Computed values

KNO3 (space group R3m) by r2SCAN shifted to the HSE06 gap -> refractive index at 589 nm (across c) 1.64, refractive index at 589 nm (along c) 1.37; vs experiment: KNO3 (Pnma): refractive index = 1.335 (at 589 nm, lower of two listed indices)
C8H3Cl3N2O2 (space group P-1) by r2SCAN+rVV10 shifted to the HSE06 gap -> refractive index at 589 nm (at 46° from c) 1.55, refractive index at 589 nm (at 19° from b) 2.04, refractive index at 589 nm (at 32° from a) 2.21